DFT results

1. rubidium uranium telluride (Rb₂UTe₃) (C2/m): r2SCAN+rVV10 volume 40.3 Å³ per atom
2. holmium cobalt carbide (HoCoC₂) (Amm2): DFT (r2SCAN) elastic constant (C11) 241 GPa, elastic constant (C12) 82.7 GPa, elastic constant (C13) 102 GPa, elastic constant (C22) 425 GPa, elastic constant (C23) 185 GPa, elastic constant (C33) 353 GPa
3. MgAuGa₂ intermetallic (Cmcm): DFT (r2SCAN) interband ε2 (3 eV) 19, interband ε2 (5 eV) 3.6
4. Ni5PdSbTe2 (I4mm): DFT (r2SCAN) (remark: metallic, and in good metals electrons carry most of the heat) bulk over shear modulus 3.21, longitudinal sound speed 4.19 km/s, transverse sound speed 1.96 km/s, mean sound speed 2.21 km/s, Debye temperature 260 K, minimum lattice thermal conductivity 0.71 W/(m K)
5. Tl₂MnBr₄Cl₂ (I4/mmm): r2SCAN+U+rVV10 net magnetic moment 0.00 μB per atom
6. Mn₄Pd₇Pt intermetallic (P1̄): DFT (r2SCAN) resistivity times mean free path along worst axis 18.0 ×10⁻¹⁶ Ω m²
7. HfNiIr intermetallic (Cmcm): DFT (r2SCAN) unscreened plasma energy of free electrons 4.36 eV, least unscreened plasma energy over polarisations 4.30 eV, lowest plasmon 15.45 eV, sunlight absorbed by an opaque piece 44 %, daylight through a 10 nm film 17 %, width of hyperbolic range 0.00 eV
8. Ni₂RhSn intermetallic (C2/m): DFT (r2SCAN) nearest neighbours (Ni–Sn) 2.56 Å, nearest neighbours (Ni–Ni) 2.59 Å, nearest neighbours (Ni–Rh) 2.62 Å
9. cubic Laves phase NpRu₂: DFT (r2SCAN) bulk modulus 168 GPa
10. strontium iron copper arsenide (Sr₃Fe₂Cu₂As₄) (P2/c): hybrid DFT (HSE06) calculated band gap 0.00 eV
11. barium gold arsenide (Ba₂AuAs₂) (C2/m): r2SCAN+rVV10 mean Bader charge (Ba) 1.31 e, mean Bader charge (Au) -0.63 e, mean Bader charge (As) -0.99 e
12. Ca₂YAg₃ intermetallic (P4/mmm): DFT (r2SCAN) bulk modulus 48 GPa
13. CaScMg (P4/nmm): DFT (r2SCAN) shear modulus 23.1 GPa, Young's modulus 55.9 GPa, Poisson ratio 0.21, density 2.06 g/cm³, hydrostatic bulk modulus 31.9 GPa, universal anisotropy index 0.54
14. rubidium gadolinium manganese sulfide (RbGdMnS₃) (Cmcm): r2SCAN+rVV10 electron density of states mass 3.4 m_e, effective density of conduction states at 300 K 1.5e+20 per cm³, distance to the next conduction band of its spin 0.07 eV, hole mass 3.7 m_e, hole density of states mass 4.7 m_e, effective density of valence states at 300 K 2.6e+20 per cm³
15. tin bismuth antimonide (Sn₄Bi₂Sb) (R3̄m): r2SCAN+rVV10 permittivity at 633 nm (ε1) -41, permittivity at 633 nm (ε2) 16
16. scandium tungsten cobalt boride (Sc₂WCo₅B₂) (P4/mbm): DFT (r2SCAN) field gradient Vzz (B) -0.15 ×10²¹ V/m², field gradient's asymmetry (B) 0.55, quadrupole coupling size (B) 0.144 MHz, highest NQR line (B) 0.075 MHz
17. SrMg3Cu8 (R3m): DFT (r2SCAN) nearest neighbours (Cu–Cu) 2.47 Å, nearest neighbours (Mg–Cu) 2.80 Å, nearest neighbours (Sr–Cu) 2.96 Å
18. K3USi2O8 (P-3m1): r2SCAN+U site moments (U) 0.89 μB
19. FeMoSbO₆ (P4₂nm): r2SCAN+U mean spins with what they induce (Fe) 4 μB, mean spins with what they induce (Mo) 1 μB
20. BaErCuTe₂Se (Cmcm): hybrid DFT (HSE06) (remark: 4f levels left out) calculated band gap 1.24 eV
21. Ca₃Rh intermetallic (P6₃/m): DFT (r2SCAN) states at the Fermi level 0.41 per eV per atom
22. Ta₂VSe₂S₄ (R3m): r2SCAN+rVV10 states at the Fermi level 0.36 per eV per atom
23. NiCu3 (P2/m): DFT (r2SCAN) reflectance (450 nm) 60 %, reflectance (550 nm) 66 %, reflectance (633 nm) 68 %, reflectance (650 nm) 68 %
24. MgFeRh (P4/nmm): DFT (r2SCAN) interband ε2 (3 eV) 16, interband ε2 (5 eV) 6.4